Crystal, Symmetry, Method, Elastic modulus C33 [GPa], Elastic modulus C44 [GPa], VRH Poisson's ratio, Longitudinal sound velocity vl (polycrystalline) [km/s], Shear sound speed (polycrystalline) [km/s], ΘD (elastic) [K]
Rh2SrSe6, "P-31m, no. 162", r2SCAN meta-GGA, 99.74, 20.38, 0.361, 4.186, 1.951, 228.1
Sr3Al3Si2NbO14, "P321, no. 150", r2SCAN meta-GGA, 208.2, 64.48, 0.276, 6.719, 3.738, 529.8